Computed values

Q: What does r²SCAN+rVV10 give for BaLa2O2F4 in P4/nmm?
A: The cell volume per atom is 17.0 Å^3/atom.